Calculated properties

r²SCAN+rVV10 run on AlSb (P63/mmc), (10-12) surface finished: surface energy = 0.48 J/m2
r²SCAN+rVV10 run on rhombohedral InSbTe3(0001) slab (R3m, no. 160) finished: surface energy = 0.17 J/m2
r2SCAN run on Yb3Sn5 (Cmcm), (112) surface finished: surface energy = 0.68 J/m2
r2SCAN run on LaOsGe3 (I4mm), (102) surface finished: surface energy = 1.32 J/m2
r2SCAN run on Tl2Ru2O7 (Fd-3m), (210) surface finished: surface energy = 1.08 J/m2
r2SCAN run on orthorhombic AgHg2BS4(010) slab (Pmn21, no. 31) finished: surface energy = 0.23 J/m2
r2SCAN run on monoclinic KBiO2(010) slab (C2/c, no. 15) finished: surface energy = 0.20 J/m2
r2SCAN run on ScZr2N3 (I4/mmm), (110) surface finished: surface energy = 1.56 J/m2
r²SCAN+rVV10 run on orthorhombic RbSF5(211) slab (Pnma, no. 62) finished: surface energy = 0.22 J/m2
r²SCAN+rVV10 run on trigonal Sc2TeS2(01-11) slab (P-3m1, no. 164) finished: surface energy = 0.57 J/m2
r2SCAN run on orthorhombic NbCuSi(210) slab (Pnma, no. 62) finished: surface energy = 2.03 J/m2
r2SCAN run on trigonal BaZnO2(11-22) slab (P3121, no. 152) finished: surface energy = 0.93 J/m2